Computed values

At the r²SCAN molecular dynamics level, the recoil ejection of O from the surface of initially clean Al(111) surface with O at a coverage of 3.6 × 10¹⁴ cm⁻² (9.299 eV primary knock-on atom O in the topmost position, 3 O–Al bonds to the slab, directed along the normal toward vacuum, 0.83 nm² cell, 0 K, one simulation) shows a m(O) within the atomic spheres at t = 5.19 fs of 0.00 μB, a m(O) within the atomic spheres at t = 11.05 fs of 0.00 μB, a m(O) within the atomic spheres at t = 17.09 fs of 0.00 μB, a m(O) within the atomic spheres at t = 26.59 fs of 0.98 μB, a m(O) within the atomic spheres at t = 38.77 fs of 1.14 μB and a m(O) within the atomic spheres at t = 51.27 fs of 1.23 μB.